Computed values

At the RPBE//rev-vdW-DF2 level, the reaction SiHF2* → SiHF* + F* on Ru/Si-terminated CsCl-type RuSi(110) shows an energy barrier for the surface reaction from the adsorbed initial state of 1.24 eV. According to rev-vdW-DF2, the surface reaction CF3C(O)2CHC(O)CF(O)O_ads → CF3C(O)2CHCO_ads + OCFO_ads over Cu(111) (remark: this method missed its lab check) has an energy barrier for the surface reaction from the adsorbed initial state of 0.54 eV.